## trigonal In4NP2Sb (P3m1), P3m1 order with 10% unlike pairs
MACE-MPA-0 (machine-learned potential) results
ΔE relative to the P3m1 ordered structure (40% unlike pairs): -6.631 meV per atom